Simulation summary

- amorphous In-Ga oxide (In:Ga = 1:5), O atom (bonded to 3 Ga; 3.69 Å from the defect) at an O vacancy holding one H (charge -1; as H on metal; the missing O was bonded to 1 In and 2 Ga; nearest metals Ga at 1.3 Å, Ga at 2.0 Å, In at 2.2 Å, Ga at 3.5 Å and Ga at 3.6 Å): r2SCAN (remark: not checked against measurements; a learned potential made the glass; metals trap two of the electrons, and in HSE06 such forms are almost never as stable as charge +1; without the cell's charged background, about 0.2 eV higher per unit of positive charge; with the core hole its sign may differ) initial-state O 1s binding-energy shift (relative to its element's mean in the defect-free film) 0.12 eV, initial-state O 1s binding-energy shift (relative to the same atom without the defect) -0.03 eV
- β-Si3N4(0001) with NH2 and NH coverages of 6.0 and 6.0 nm⁻², band of the wag of NH2 bonded to Hf and Si (the 3rd highest in wavenumber of 3 such; one mode per cell) at the reacting site after the step N-HfCl3* + N2H4 → N-HfCl2(NHNH2)* + HCl (earlier: HfCl4 binds at N-H and loses Cl as HCl), 1.5 nm² cell: PBEsol (remark: not checked against measurements; the product may have lower forms; less sure, as it couples to atoms that were held; rough, from few k-points) infrared intensity (per cell, summed over both in-plane directions) 130 km/mol
- wurtzite GaN with 8.33% Ca and 8.33% Ti on the cation sublattice, (0001) film at -2% biaxial strain, one quasi-random Ga40Ca4Ti4N48 cell, uniform polarization reversal through the layered hexagonal structure: LDA (remark: the same calculation in r2SCAN+rVV10 missed its lab check; real films switch at far lower fields) intrinsic coercive field from the path's steepest slope (forward) 44.6 MV/cm, intrinsic coercive field from the path's steepest slope (backward) 44.8 MV/cm
- Ni2Si in Pnma, orthorhombic, Nb in an interstitial position: r2SCAN (remark: not checked against measurements; the whole cell distorts, so it may depend on the cell's size; it pushes an atom of Ni off its site) solution energy (against bulk Nb) 3.71 eV
- aqueous oxidation of the Si-Si bond of SiF3-SiH2BH3⁻ (a cluster model of boron-doped silicon) by HO2⁻, 3 further explicit waters, etchant at 1 mol/L, multistep oxidation: ωB97M-V/C-PCM//B3LYP-D4 (remark: this method missed its lab check; continuum solvation is poor at so high a charge) Gibbs energy of the reactant complex relative to the separated reactants (25 °C) 30.2 kJ/mol, Gibbs energy of the intermediate relative to the separated reactants (adduct, 25 °C) -16.8 kJ/mol, Gibbs energy of the second transition state relative to the separated reactants (Si-O forms, Si-Si breaks, O-O breaks and H transfer, 25 °C) 21.7 kJ/mol, Gibbs energy of the product complex relative to the separated reactants (25 °C) -579.1 kJ/mol
- O interstitial near the amorphous HfO2/amorphous InGa3Zn2O8 interface, 1.1 Å into the amorphous InGa3Zn2O8 from interface 1, bonded to 1 Hf + 1 O at charge +2, bonded to 1 Ga + 1 Hf + 1 In at charge -2: HISS (remark: one site in one model; includes a wider rearrangement of the stack; not converged with the cell's size; the same calculation in HSE06 missed its lab check) effective correlation energy U (charge 0) 1.11 eV, effective correlation energy U (charge -1) -1.20 eV
- diamond-cubic Ge in Fd-3m, cubic, S-B pair (S(Ge)–B(Ge)), in its lowest form at each charge: r2SCAN relaxation volume (charge +1, Fermi level at the valence band top) -13.2 Å³, relaxation volume (charge +1, Fermi level at the conduction band bottom) -5.8 Å³, slope of the formation energy with tensile biaxial strain in the (001) plane (charge +1, Fermi level at the valence band top) 77 meV/%, slope of the formation energy with tensile strain under uniaxial stress along [110] (charge +1, Fermi level at the valence band top, minimum over orientations) 0 meV/%, slope of the formation energy with tensile strain under uniaxial stress along [110] (charge +1, Fermi level at the valence band top, maximum over orientations) 76 meV/%
- excess Be atom dissolved in fluorosilicate glass (SiOF) at 7% F, charge 0, mean over cells: r2SCAN (remark: the glass is a bond-switching model; charge or spin leaves the guest in some cells) Bader charge of Be (at the transition state of migration) 1.77 e, net spin moment (at the transition state of migration) 0.0 μB, distance from Be to its nearest atom (at the transition state of migration) 1.45 Å, strain energy of the glass (at the transition state of migration) 11.12 eV
- HCl/hydroxylated m-ZrO2(001), θ(HCl) = 3.7 nm⁻², bridging OH before adsorption 7.5 nm⁻², reaction HCl(g) → HCl(surface, split or whole), 1.07 nm² cell: rev-vdW-DF2//r2SCAN+rVV10 (remark: not checked against measurements) mean reaction energy (from zero up to this coverage) -1.27 eV, mean reaction energy (from 1.9 per nm² up to this coverage) -1.15 eV
- diffusion of the interstitial Al along the Σ5 (310)[001] symmetric tilt grain boundary in rock-salt TiN: r2SCAN (remark: not checked against measurements) migration barrier (along [001]) 3.56 eV, migration barrier (along [1-30]) 3.49 eV, migration barrier in the easiest direction minus the bulk's 1.59 eV, migration barrier in the easiest direction minus the bulk's, plus the segregation energy -5.02 eV
- a-SiO2 carrying 2.1 trimethylsilyloxy groups and 2.1 OH per square nanometre, surface Si atom (bonded to O and 2 C, and to O of the adsorbate; 1.5 Å below the adsorbate-free surface's top heavy atom) beside reacted acetone (turned into C4H9O (with CH3 from the slab, on Si)), coverage 0.69 per nm²: HSE06 ΔSCF on r2SCAN+rVV10 geometries (remark: its lab check passed, but had no case like this; one small patch, and a learned potential made the glass; the surface is metastable, as it has a lower form; other products may be lower) core-level Si 2p3/2 binding energy (from the vacuum level of the adsorbate-free surface, calibrated to one measured line) 106.20 eV, core-level Si 2p3/2 binding-energy shift (relative to the substrate's own line) -2.22 eV
- InGaZnO4 in P2/m, monoclinic, F-Li pair (F(i)–Li(Zn)), with its cations ordered, net spin 1 μB at charge -1 and 0 μB at charge -2: r2SCAN (remark: the pair isn't bound at some charges; this method missed its lab check) transition level above valence band (-1/-2) 0.75 eV, transition level below conduction band (-1/-2) 1.04 eV